Computed values

optB88-vdW//r2SCAN+rVV10 predicts that the reaction C3H7Cl2Si* + H2O → C3H8Cl2OSi + H* at a full inhibitor layer of trichloro(propyl)silane (bound by Si(nPr)Cl3 + H* → SiC3H7Cl2* + HCl; 2.5 per nm²) on amorphous HfO2 surface with an OH density of 6.7 nm⁻² (A = 1.19 nm² per cell) (remark: r2SCAN+rVV10 missed its lab check on layers' densities and losses; a higher saddle may lie on the way; a lower path may exist; one patch of a glass that a learned potential made; other bonds change too) has an E_a from the adsorbed state of 1.56 eV and an apparent barrier (transition state vs. separated reactants) of 0.85 eV.
r2SCAN+rVV10 gives the etch step Br2(g) → 2 Br (each on 1 Si) (Br2 breaking its Br-Br bond) on (100)-oriented silicon with a bare surface of tilted dimers in p(2×2) periodicity (simulation cell of 1.18 nm²) (remark: not checked against measurements; no saddle was found) an E_a from the start of the path of 0.00 eV.
ωB97M-V//r2SCAN+rVV10 gives the reaction SiMe2(NMe2)2 → SiMe2(NMe2)* + NMe2* (SiMe2(NMe2)2 = bis(dimethylamino)dimethylsilane) on hydroxylated (-111) surface of monoclinic ZrO2, with 4.5 bridging OH groups per nm² (A = 1.33 nm² per cell) (remark: r2SCAN+rVV10 missed its lab check on barriers; a lower path may exist; includes a rearrangement of the surface) an E_a from the adsorbed state of 1.80 eV.
r2SCAN+rVV10 predicts that the reaction RuCp2 → Ru(C5H5)* + C5H5* (RuCp2 = bis(cyclopentadienyl)ruthenium) on a-WO3 with 4.1 OH/nm² (W native oxide model) (A = 1.46 nm² per cell) (remark: this method missed its lab check on barriers; from a constrained structure, not a true saddle; one patch of a glass that a learned potential made) has an E_a from the adsorbed state of 3.72 eV and an apparent barrier (transition state vs. separated reactants) of 2.71 eV.
RPBE//r2SCAN+rVV10 gives the reaction B(CH3)3(g) → B(CH3)2* + CH3* (dissociative adsorption) at two neighbouring atoms of a step's edge (bare Si and bare Si) on stepped (000-1) surface of 4H-SiC (bilayer step height), all other surface sites capped by H (A = 2.62 nm² per surface cell) (remark: r2SCAN+rVV10 missed its lab check on barriers; a spin crossing wasn't calculated) an activation barrier from the adsorbed state of 0.35 eV and a reverse barrier of 1.55 eV.
RPBE//r2SCAN+rVV10 gives the reaction C2H3O2* → C2H3O* + O* at a full inhibitor layer of acetic acid (bound by AcOH → C2H3O2* + ½ H2; 7.6 per nm²) on bare Ru(0001) slab (A = 1.57 nm² per cell) (remark: r2SCAN+rVV10 missed its lab check on layers' densities and losses; other bonds change too) an energy barrier to reaction of 3.20 eV.
HSE06-D3(BJ)//r2SCAN+rVV10 predicts that the reaction Ru(CO)3(tmm·H)* + H2 → Ru(CO)2(tmm·H)(H2)* + CO on amorphous SiO2 surface with 4.1 OH groups per nm² after Ru(tmm)(CO)3 reacts with O-H* to form O-Ru(CO)3(tmm·H)* (A = 1.45 nm² per cell) (remark: not checked against measurements; a lower path may exist; one patch of a glass that a learned potential made; the ligand could probably leave far faster unaided; the slab has a lower form) has an E_a from the adsorbed state of 1.44 eV and an apparent barrier (transition state vs. separated reactants) of 1.33 eV.
HSE06-D3(BJ)//r2SCAN+rVV10 gives the reaction AsH3(g) → AsH2* + H* (dissociative adsorption; AsH2 goes to the Ge atom and H to the Si atom) at the two atoms of one dimer (bare Si and bare Ge) on clean, fully strained Si0.5Ge0.5(001)-2×1, lattice-matched in plane to Si (strain −2.0%) (A = 2.36 nm² per surface cell) (remark: r2SCAN+rVV10 missed its lab check on barriers; a higher saddle may lie on the way; one random arrangement of the alloy; the adsorbed state is at another site) an activation barrier from the adsorbed state of 1.28 eV.
r2SCAN+rVV10 gives the reaction N-H* + GaMe3 → N-GaMe2* + CH4 (first ligand exchange) on GaN(10-10) surface terminated by one NH2 per top-layer Ga and one H per top-layer N (A = 0.99 nm² per surface cell) (remark: this method missed its lab check on barriers; a higher saddle may lie on the way) an activation barrier from the adsorbed state of 1.43 eV, an apparent activation energy (TS relative to the separated reactants) of 0.24 eV, a reverse barrier from the adsorbed products of 1.81 eV and an E_a,overall incl. desorption (largest energy increase from any state to a later one) of 1.43 eV.
ωB97M-V//r2SCAN+rVV10 predicts that the ligand transfer F* + Si(CH3)4 → CH3* + SiF(CH3)3, which hands CH3 to a top Hf atom (originally bonded to 6 F) on amorphous HfF4 (1.39 nm² cell) (remark: r2SCAN+rVV10 missed its lab check on barriers; one site of one small amorphous model; the barrier may be largely the molecule's release from another site) has an intrinsic activation energy (relative to the adsorbed reactant) of 1.33 eV, an energy of the transition state relative to the isolated reactants of 0.80 eV, a reverse barrier from the adsorbed products of 1.21 eV and an E_a,overall (largest rise from any state to a later one, incl. desorption) of 1.33 eV.
HSE06-D3(BJ)//r2SCAN+rVV10 with a ωB97M-V cluster correction predicts that the reaction H* + H* → H2(g) (recombinative desorption) at neighbouring atoms of two dimers in one row (Ge-H and Ge-H) on hydrogen-covered germanium (001)-2×1 surface with its in-plane lattice parameter changed by +1.5% (A = 2.64 nm² per surface cell) (remark: r2SCAN+rVV10 missed its lab check on barriers) has a ΔE‡ of 2.24 eV.
RPBE//r2SCAN+rVV10 gives the ligand transfer O* + SF4 → O-SF3* + F*, which hands F to a top Mg atom (originally bonded to 5 O) on (100)-oriented MgO with a clean surface (surface area of 1.41 nm² per cell) (remark: not checked against measurements) an intrinsic activation energy (relative to the adsorbed reactant) of 0.53 eV, an energy of the transition state relative to the isolated reactants of 0.16 eV and a reverse barrier of 0.25 eV.
optB88-vdW//r2SCAN+rVV10 gives the reaction RuCpEt(CO)2 → Ru(C5H5)Et(CO)* + CO (RuCpEt(CO)2 = dicarbonyl(cyclopentadienyl)(ethyl)ruthenium) on AlN(0001), with NH2 on three in four of the top Al atoms and NH3 on the rest (1.00 nm² cell) (remark: r2SCAN+rVV10 missed its lab check on barriers; a lower path may exist; the polar slab has an unscreened field) an E_a from the adsorbed state of 2.09 eV and an apparent barrier (transition state vs. separated reactants) of 1.35 eV.
rev-vdW-DF2//r2SCAN+rVV10 predicts that the reaction RuO2(μ-O)2* + H2 → RuHO(OH)(μ-O)2* on amorphous Si3N4 with 4.3 NH2 and 4.3 NH per nm², carrying the product of RuO4 → RuO4* (with new covalent bonds) (1.16 nm² cell) (remark: not checked against measurements; a spin crossing wasn't calculated; its edge-sharing tetrahedra may be unusually reactive; its electronic state is in doubt; one patch of a glass that a learned potential made; the precursor's own reaction is doubtful; the slab has a lower form) has an E_a from the adsorbed state of 1.05 eV and an apparent barrier (transition state vs. separated reactants) of 0.97 eV.
ωB97M-V//r2SCAN+rVV10 predicts that the reaction MoOCl4* + H2 → MoHCl4(OH)* on amorphous Ta2O5 surface with 4.7 OH groups per nm² on which MoCl5 has dissociated into adsorbed MoCl4 and Cl (one O atom moves from the surface to Mo as the product relaxes) (A = 1.27 nm² per cell) (remark: not checked against measurements; a higher saddle may lie on the way; one patch of a glass that a learned potential made; the precursor's own reaction is doubtful; the reference surface relaxed to a lower form; the slab has a lower form) has an E_a from the adsorbed state of 2.12 eV and an apparent barrier (transition state vs. separated reactants) of 2.00 eV.
HSE06-D3(BJ)//r2SCAN+rVV10 gives the reaction Sb (adatom) + As (top layer) → Sb (top layer) + As (adatom) (an adatom's exchange into the top layer) on clean AlAs(110) (1.36 nm² cell) (remark: not checked against measurements; a lower path may exist) a ΔE‡ of 1.40 eV and a reverse barrier of 0.82 eV.
rev-vdW-DF2//r2SCAN+rVV10 predicts that the reaction [C2H3O2]* + MoOF4 → F* + [C2H3O2]MoOF3* at a full inhibitor layer of acetic acid (bound by AcOH → C2H3O2* + ½ H2; 7.4 per nm²) on bare W(110) (1.48 nm² cell) (remark: not checked against measurements; a higher saddle may lie on the way; from a constrained structure, not a true saddle; the adsorbed precursor is ionized, so this holds only at about one per cell) has an E_a from the adsorbed state of 2.52 eV.
r2SCAN on r2SCAN+rVV10 geometries gives the reaction Si-N + HCl → Si-Cl + H-N of one molecule with one Si-N bond in hydrogenated amorphous silicon carbon nitride (SiCN:H) with 39 at.% H (model composition Si36N22C28H54) (one representative scissile bond of 1.77 Å making angles of 118° and 122° at N, first shells: 3 N and 1 C around the attacked Si, 3 Si around the leaving N) (remark: barely checked against measurements; the glass is a bond-switching model; probably about 0.2 eV too low, to judge by coupled cluster on molecules; the highest of 2 saddles; the molecule is no longer intact at the start) an activation energy relative to the molecule's lowest-energy state next to the bond of 0.83 eV.
rev-vdW-DF2//r2SCAN+rVV10 gives the reaction O-H* + PH2(tBu) → O-PH(tBu)* + H2 (PH2(tBu) = (tert-butyl)phosphine) on amorphous Al2O3 surface with an OH density of 7.2 nm⁻² (A = 1.11 nm² per cell) (remark: r2SCAN+rVV10 missed its lab check on barriers; a lower path may exist; one patch of a glass that a learned potential made; the slab has a lower form) an E_a from the adsorbed state of 2.47 eV and an apparent barrier (transition state vs. separated reactants) of 1.61 eV.